{"compound": "As2Ga2InSb", "space_group": "P3m1", "system": "neutral Ga antisite on the As site (next to 3 Ga and 1 In), 24-atom cell", "method": "PBE+D3", "density of electronic states g(E) within roughly 0.4 eV on either side of the Fermi level [states/eV per atom]": 0.239}